{"compound": "InSbS", "space_group": "C2/m", "system": "Se substituting for S, 1 in 12", "method": "rVV10", "substitution energy E_sub [eV]": 0.27}
{"compound": "Ni3AgAl4", "space_group": "P4/mmm", "system": "Fe substituting for Ni (site 1 of 2), 1 in 12", "method": "r²SCAN+rVV10", "remark": "doubtful: it includes the strain energy of another functional's geometry", "substitution energy E_sub [eV]": 0.73}
{"compound": "trirutile-type Bi₂MgO₆", "system": "Na at the Bi position (NaBi), 1 in 8", "method": "HSE06", "remark": "doubtful: it includes the strain energy of another functional's geometry", "substitution energy E_sub [eV]": 6.62}
{"compound": "cubic Al₂CMo₃", "space_group": "P4₁32", "system": "Zr at the Mo position (ZrMo), 1 in 12", "method": "r²SCAN+D3(BJ)-ATM", "substitution energy E_sub [eV]": -1.00}
{"compound": "trigonal As₂BaHfO₈", "space_group": "P3̄", "system": "Sb at the As position (SbAs), 1 in 6", "method": "PBEsol", "substitution energy E_sub [eV]": 1.00}
{"compound": "tetragonal Al₃Mn", "space_group": "I4/mmm", "system": "Ga at the Al position (GaAl) (site 1 of 2), 1 in 27", "method": "r2SCAN", "substitution energy E_sub [eV]": 0.22}
{"compound": "monoclinic AlN₆Sc₄Y", "space_group": "Cm", "system": "S at the N position (SN) (next to 1 Al, 3 Sc and 2 Y), 1 in 12", "method": "PBEsol", "substitution energy E_sub [eV]": 1.28}
{"compound": "9R-BaRuO3", "space_group": "R-3m", "system": "Y substituting for Ba (site 2 of 2), 1 in 6", "method": "HSE06", "remark": "doubtful: the cell isn't fully relaxed", "substitution energy E_sub [eV]": -1.44}
{"compound": "tetragonal AlInNi₂Pd₂Ti₂", "space_group": "P4̄m2", "system": "Fe at the Pd position (FePd), 1 in 8", "method": "r2SCAN", "substitution energy E_sub [eV]": 1.11}
{"compound": "trigonal Mg₆PtRh₂", "space_group": "P3̄m1", "system": "Cu at the Rh position (CuRh), 1 in 8", "method": "LDA", "remark": "doubtful: it includes the strain energy of another functional's geometry", "substitution energy E_sub [eV]": 1.25}
{"compound": "CsTlBr2", "space_group": "R-3m", "system": "Cl substituting for Br, 1 in 14", "method": "SCAN+rVV10", "remark": "doubtful: it includes the strain energy of another functional's geometry", "substitution energy E_sub [eV]": -0.22}
{"compound": "cubic Ni₂O₄Si", "space_group": "Fd3̄m", "system": "Cu at the Si position (CuSi), 1 in 4", "method": "HSE06", "remark": "doubtful: it includes the strain energy of another functional's geometry", "substitution energy E_sub [eV]": 9.77}